DFT results

Sr$_{3}$BiP (space group No. 62)
functional: r2SCAN+rVV10
square root of the a-axis mean-square displacement of Sr at 298 K: 0.128 Å
rms vibrational amplitude of Sr in the b direction at 298 K: 0.135 Å
rms displacement of Sr along c at 298 K: 0.137 Å
square root of the a-axis mean-square displacement of Bi at 298 K: 0.122 Å
rms vibrational amplitude of Bi in the b direction at 298 K: 0.140 Å
rms displacement of Bi along c at 298 K: 0.139 Å

GaRuO$_{4}$ (space group No. 14)
functional: r2SCAN
square root of the a-axis mean-square displacement of Ga at 298 K: 0.063 Å
rms vibrational amplitude of Ga in the b direction at 298 K: 0.069 Å
rms displacement of Ga along c at 298 K: 0.065 Å
square root of the a-axis mean-square displacement of Ru at 298 K: 0.051 Å
rms vibrational amplitude of Ru in the b direction at 298 K: 0.052 Å
rms displacement of Ru along c at 298 K: 0.050 Å

CaLaAsSe (space group No. 160)
functional: r2SCAN+rVV10
rms displacement of Se along c at 298 K: 0.090 Å
rms displacement of Se perpendicular to c at 298 K: 0.092 Å

InCrO$_{4}$ (space group No. 63)
functional: r2SCAN+U
square root of the a-axis mean-square displacement of In at 298 K: 0.085 Å
rms vibrational amplitude of In in the b direction at 298 K: 0.090 Å
rms displacement of In along c at 298 K: 0.067 Å
square root of the a-axis mean-square displacement of Cr at 298 K: 0.067 Å
rms vibrational amplitude of Cr in the b direction at 298 K: 0.084 Å
rms displacement of Cr along c at 298 K: 0.075 Å

Na$_{4}$Zr$_{2}$Si$_{3}$O$_{12}$ (space group No. 167)
functional: r2SCAN
rms displacement of O along c at 298 K: 0.130 Å
rms displacement of O perpendicular to c at 298 K: 0.114 Å

double perovskite Sr$_{2}$TmSbO$_{6}$
functional: r2SCAN
square root of the a-axis mean-square displacement of Sr at 298 K: 0.083 Å
rms vibrational amplitude of Sr in the b direction at 298 K: 0.088 Å
rms displacement of Sr along c at 298 K: 0.083 Å
square root of the a-axis mean-square displacement of Tm at 298 K: 0.058 Å
rms vibrational amplitude of Tm in the b direction at 298 K: 0.058 Å
rms displacement of Tm along c at 298 K: 0.058 Å

Sm$_{3}$NiGaS$_{7}$ (space group No. 173)
functional: r2SCAN
rms displacement of S along c at 298 K: 0.090 Å
rms displacement of S perpendicular to c at 298 K: 0.091 Å

ZrNiGe (space group No. 62)
functional: r2SCAN
square root of the a-axis mean-square displacement of Ge at 298 K: 0.066 Å
rms vibrational amplitude of Ge in the b direction at 298 K: 0.062 Å
rms displacement of Ge along c at 298 K: 0.072 Å

NiO<sub>6</sub>TeTi (space group P-31c)
functional: r2SCAN+U
rms displacement of Ni along c at 298 K: 0.074 Å
rms displacement of Ni perpendicular to c at 298 K: 0.074 Å
rms displacement of Ti along c at 298 K: 0.088 Å
rms displacement of Ti perpendicular to c at 298 K: 0.062 Å
rms displacement of Te along c at 298 K: 0.064 Å
rms displacement of Te perpendicular to c at 298 K: 0.055 Å

RbMnF$_{4}$ (space group No. 14)
functional: r2SCAN+U
square root of the a-axis mean-square displacement of F at 298 K: 0.131 Å
rms vibrational amplitude of F in the b direction at 298 K: 0.137 Å
rms displacement of F along c at 298 K: 0.136 Å

La$_{2}$ScVO$_{6}$ (space group No. 14)
functional: r2SCAN+U
square root of the a-axis mean-square displacement of La at 298 K: 0.071 Å
rms vibrational amplitude of La in the b direction at 298 K: 0.074 Å
rms displacement of La along c at 298 K: 0.071 Å
square root of the a-axis mean-square displacement of Sc at 298 K: 0.060 Å
rms vibrational amplitude of Sc in the b direction at 298 K: 0.061 Å
rms displacement of Sc along c at 298 K: 0.061 Å

LaAg$_{2}$O$_{4}$ (space group No. 15)
functional: r2SCAN
square root of the a-axis mean-square displacement of Ag at 298 K: 0.080 Å
rms vibrational amplitude of Ag in the b direction at 298 K: 0.068 Å
rms displacement of Ag along c at 298 K: 0.080 Å
square root of the a-axis mean-square displacement of La at 298 K: 0.077 Å
rms vibrational amplitude of La in the b direction at 298 K: 0.071 Å
rms displacement of La along c at 298 K: 0.076 Å

WMoSe3S (space group P3m1)
functional: r2SCAN+rVV10
rms displacement of S along c at 298 K: 0.070 Å
rms displacement of S perpendicular to c at 298 K: 0.074 Å

FeAlTeO$_{6}$ (space group No. 163)
functional: r2SCAN+U
rms displacement of O along c at 298 K: 0.068 Å
rms displacement of O perpendicular to c at 298 K: 0.064 Å

CH$_{4}$LiN$_{3}$ (space group No. 14)
functional: r2SCAN+rVV10
square root of the a-axis mean-square displacement of N at 298 K: 0.128 Å
rms vibrational amplitude of N in the b direction at 298 K: 0.130 Å
rms displacement of N along c at 298 K: 0.107 Å
square root of the a-axis mean-square displacement of H at 298 K: 0.176 Å
rms vibrational amplitude of H in the b direction at 298 K: 0.184 Å
rms displacement of H along c at 298 K: 0.154 Å

ScVSbO$_{6}$ (space group No. 15)
functional: r2SCAN+U
square root of the a-axis mean-square displacement of Sb at 298 K: 0.052 Å
rms vibrational amplitude of Sb in the b direction at 298 K: 0.056 Å
rms displacement of Sb along c at 298 K: 0.065 Å
square root of the a-axis mean-square displacement of O at 298 K: 0.070 Å
rms vibrational amplitude of O in the b direction at 298 K: 0.071 Å
rms displacement of O along c at 298 K: 0.074 Å

Mg$_{2}$SnO$_{4}$ (space group No. 55)
functional: r2SCAN
square root of the a-axis mean-square displacement of Mg at 298 K: 0.064 Å
rms vibrational amplitude of Mg in the b direction at 298 K: 0.080 Å
rms displacement of Mg along c at 298 K: 0.082 Å
square root of the a-axis mean-square displacement of Sn at 298 K: 0.062 Å
rms vibrational amplitude of Sn in the b direction at 298 K: 0.052 Å
rms displacement of Sn along c at 298 K: 0.049 Å

CsZr$_{2}$(AsO$_{4}$)$_{3}$ (space group No. 167)
functional: r2SCAN
rms displacement of O along c at 298 K: 0.115 Å
rms displacement of O perpendicular to c at 298 K: 0.127 Å

FeAs4 (space group C2/m)
functional: r2SCAN
square root of the a-axis mean-square displacement of Fe at 298 K: 0.059 Å
rms vibrational amplitude of Fe in the b direction at 298 K: 0.060 Å
rms displacement of Fe along c at 298 K: 0.058 Å
square root of the a-axis mean-square displacement of As at 298 K: 0.064 Å
rms vibrational amplitude of As in the b direction at 298 K: 0.069 Å
rms displacement of As along c at 298 K: 0.068 Å

BaErCuSe$_{3}$ (space group No. 63)
functional: r2SCAN+rVV10
square root of the a-axis mean-square displacement of Ba at 298 K: 0.086 Å
rms vibrational amplitude of Ba in the b direction at 298 K: 0.101 Å
rms displacement of Ba along c at 298 K: 0.127 Å
square root of the a-axis mean-square displacement of Er at 298 K: 0.085 Å
rms vibrational amplitude of Er in the b direction at 298 K: 0.095 Å
rms displacement of Er along c at 298 K: 0.084 Å

SrMg(SO$_{4}$)$_{2}$ (space group No. 148)
functional: r2SCAN
rms displacement of O along c at 298 K: 0.106 Å
rms displacement of O perpendicular to c at 298 K: 0.096 Å

Gd$_{5}$As$_{2}$O$_{10}$I (space group No. 12)
functional: r2SCAN
square root of the a-axis mean-square displacement of Gd at 298 K: 0.068 Å
rms vibrational amplitude of Gd in the b direction at 298 K: 0.071 Å
rms displacement of Gd along c at 298 K: 0.076 Å
square root of the a-axis mean-square displacement of As at 298 K: 0.068 Å
rms vibrational amplitude of As in the b direction at 298 K: 0.083 Å
rms displacement of As along c at 298 K: 0.071 Å

HgCd2Te3 (space group Cmc21)
functional: r2SCAN+rVV10
square root of the a-axis mean-square displacement of Hg at 298 K: 0.196 Å
rms vibrational amplitude of Hg in the b direction at 298 K: 0.199 Å
rms displacement of Hg along c at 298 K: 0.204 Å
square root of the a-axis mean-square displacement of Cd at 298 K: 0.166 Å
rms vibrational amplitude of Cd in the b direction at 298 K: 0.167 Å
rms displacement of Cd along c at 298 K: 0.169 Å

Zr$_{2}$RuPtSb$_{2}$ (space group No. 122)
functional: r2SCAN
rms displacement of Zr along c at 298 K: 0.063 Å
rms displacement of Zr perpendicular to c at 298 K: 0.063 Å
rms displacement of Ru along c at 298 K: 0.061 Å
rms displacement of Ru perpendicular to c at 298 K: 0.062 Å
rms displacement of Pt along c at 298 K: 0.066 Å
rms displacement of Pt perpendicular to c at 298 K: 0.065 Å